Computed values

Compound & Symmetry & System & Method & Remark & Result \\
\hline
HfZrO4 & Pc & Al on Zr's site next to interstitial H, net spin 1 μB at charge -1 and 0 μB at charge -2, in a metastable form at charge -2 & DD-r2SCAN & one charge is never the lowest (negative U); such values missed their lab check & reorganisation energy λ for q = -1, starting at the q = -2 equilibrium geometry 0.98 eV; Huang–Rhys factor in charge state -1, starting from the geometry of charge state -2 30; ħΩ (charge -1, -1/-2 configuration coordinate) 26 meV; ħΩ (charge -2, -1/-2 configuration coordinate) 30 meV \\
indium antimonide & - & Ca-on-In substitution ($\mathrm{Ca_{In}}$) & HSE06 & - & minimum Ca–Sb interatomic distance in charge state 0 2.98 Å; off-centre displacement of the Ca atom at charge 0 0.78 Å; minimum Ca–Sb interatomic distance in charge state -1 3.02 Å; off-centre displacement of the Ca atom at charge -1 2.37 Å \\
polar Pca2_1 HfO$_{2}$(001) slab between the Ti faces of two TiN(111) electrodes shorted together & - & 8 cation planes thick, rock-salt TiN strained to fit the film, abrupt single-domain model, polarization counted from cubic fluorite, with 1/2 O removed and 1/2 F added for each outermost cation at its top interface & RPBE on r2SCAN+rVV10 geometries & not checked against measurements; such voltages were far off in lab checks, mostly with the wrong sign & V$_{bi}$ at D = 0 (top electron barrier minus bottom) -0.05 V \\
pristine p(2×2)-reconstructed Ge(100) with buckled dimers & - & surface Ge atom (bonded to 3 Ge, and to Ta of the adsorbate; 0.4 Å below the adsorbate-free surface's top heavy atom) beside intact adsorbed TaCl5, adsorbate coverage of 0.78 per nm² & HSE06 ΔSCF on r2SCAN+rVV10 geometries & its lab check passed, but had no case like this; a 3p hole stands in for the 3d one & Ge 3d5/2 core-level binding energy (CLBE, from the surface's pre-adsorption vacuum level, aligned to one measured peak) 33.60 eV; Ge 3d5/2 core-level shift with respect to the substrate line -0.22 eV \\
(001)-oriented monoclinic HfO$_{2}$ on amorphous SiO$_{2}$ & - & Si atom (bonded to 4 O at 1.59 to 1.74 Å; 0.0 Å from the defect's centre; 0.6 Å into the amorphous SiO2 from the interface) at a regular Si atom (as a self-trapping site) (charge +2; 0.6 Å into the amorphous SiO2 from the interface) in a stack & HSE06 ΔSCF & atoms' shifts narrowly missed their lab check; one small model of the interface; the frozen core made Si's shifts 12% too large in test molecules & Si 2p binding energy shift with respect to the same atom without the defect 1.43 eV \\
one sulfur atom introduced into the amorphous TiN structure & - & one cell, ground-state site, nearest neighbors Ti at 2.43, 2.46, 2.47, 2.48, 2.52 and 2.59 Å & r²SCAN & a most stable site has a host atom moved to another place, and a lower one may have been missed; a learned potential made the glass & S vib. freq. (lowest of 3, fixed host) 258 1/cm; intermediate of the three vibrational eigenfrequencies of the S atom in a static host 325 1/cm; S vibrational frequency (frozen host, highest of three modes) 373 1/cm \\
bare Rh(111) & - & C atom (bonded to 3 H and C; one of 2 alike) of intact adsorbed Ru(EtCp)2, coverage 1.01 per nm² & r2SCAN ΔSCF on r2SCAN+rVV10 geometries & not checked against measurements; partly dissociated, with a bond stretched by over 18% & core-level C 1s binding-energy shift (relative to C bonded to 3 H and C in gaseous Ru(EtCp)2, after adding the adsorbate-free surface's work function) -0.25 eV; initial-state part of the C 1s shift (relative to C bonded to 3 H and C in gaseous Ru(EtCp)2, after adding the adsorbate-free surface's work function) 1.52 eV; final-state (screening) part of the C 1s shift (relative to C bonded to 3 H and C in gaseous Ru(EtCp)2, after adding the adsorbate-free surface's work function) -1.77 eV \\
monoclinic hafnium oxide & P2$_{1}$/c & Zr–vacancy complex ($\mathrm{Zr_{Hf}}$–$\mathrm{V_{O}}$), charge +1, spin 1/2, on the O site with 3 Hf at a mean 2.08 Å, about C1 symmetry, nucleus: O with 4 Hf at 2.11 to 2.31 Å, 4.39 Å from the atom with the most spin & HSE06 & - & ¹⁷O isotropic hyperfine coupling constant -12.2 MHz; ¹⁷O anisotropic hfi parameter (A∥ − a)/2 -4.17 MHz; e²qQ/h for ¹⁷O -0.74 MHz; nuclear quadrupole coupling asymmetry η 0.80; Voronoi atomic spin population ρ 0.065 electrons; N$_{s}$↑ − N$_{s}$↓ in the atom's PAW sphere 0.001 electrons \\
reactant complex (RC) of the protolysis NbH$_{3}$F$_{2}$(g) + H$_{2}$(g) → NbH$_{4}$F(g) + HF(g) & - & in the singlet electronic state & ωB97M-V//ωB97X-D3(BJ) & not checked against measurements & H(298 K) − ΣH(free reactants, 298 K) -4.0 kJ mol⁻¹ \\
OH-terminated α-Al$_{2}$O$_{3}$(0001) with 15.3 bridging OH nm⁻² & - & band of the antisymmetric deformation of CH3 bonded to Al (4 modes per cell) at the reacting site after the step O-SiMe3* + AlMe3 → O-AlMe2* + SiMe4 (earlier: SiMe3(NMe2) binds at O-H and loses NMe2 as HNMe2), 1.4 nm² surface cell & PBEsol & not checked against measurements; the product may have lower forms; rough, from few k-points & IR intensity per cell summed over both in-plane directions 2.8 km/mol \\
amorphous oxide with a metal composition of In:Ga:Zn = 1:1:4 & - & O atom (bonded to 4 Zn; 3.07 Å from the defect) at an O vacancy holding one H (charge -1; as H on metal; the missing O was bonded to 1 Ga and 2 Zn; nearest metals Zn at 1.4 Å, Ga at 1.8 Å, Zn at 2.0 Å, Zn at 3.4 Å and In at 3.6 Å) & LAK on r2SCAN geometries & such values missed their lab check; a learned potential made the glass; it may ionize in a larger cell; metals trap two of the electrons, and in HSE06 such forms are almost never as stable as charge +1 & ¹⁷O quadrupolar coupling constant C_Q 2.18 MHz \\
GeO$_{2}$-on-germanium system with (001) substrate orientation & - & O atom (bonded to 2 Ge at 1.72 to 1.77 Å with an angle of 130°; 1.8 Å from the defect's centre; 5.3 Å into the amorphous GeO2 from the interface) at a Ge dangling bond (backed by three O) (charge 0; spin moment 1 μB; 3.6 Å into the amorphous GeO2 from the interface) in a stack & HSE06 & one small model of the interface & IAO atomic charge of oxygen in the electronic ground state -0.80 e \\
Ru(C$_{2}$H$_{5}$)F$_{4}$/RuAl(110) with mixed Al/Ru termination & - & - & rev-vdW-DF2 & this method missed its lab check; some starts fell apart, so it may be short-lived & formation energy relative to Ru(s), CH$_{4}$(g), HF(g) and H$_{2}$(g) 0.03 eV \\
Si$_{3}$H$_{8}$* decomposition to SiH$_{3}$SiHSiH$_{3}$* + H* over Co/Si-terminated CoSi(100) with 13.7 atoms/nm² of predeposited silicon & - & supercell area of 1.17 nm² & RPBE//rev-vdW-DF2 & it binds differently on the clean surface; the clean surface's value is doubtful & transition-state destabilisation relative to the clean surface, both energies referenced to the gas (positive = less stable) 2.63 eV \\
molybdenum & Im$\bar{3}$m & interstitial-interstitial C–H complex, 108-atom host supercell & r²SCAN & not checked against measurements; the interaction reaches far, so further shells and periodic images may matter & E$_{bind}$ for the most energetically favourable geometry found (positive if bound) 0.098 eV \\
Pca2₁ HfO$_{2}$ with 6.25% Er on cation sites, compensated by vacancies on 1.56% of O sites & - & (111) layer under equibiaxial strain of 0%, one Hf$_{30}$Er$_{2}$O$_{63}$ special quasi-random cell, domain-wall-free polarization reversal through the tetragonal phase & HSE06 on r2SCAN+rVV10 geometries & 4f levels left out & calculated VBM–CBM gap (at the transition state) 5.4 eV \\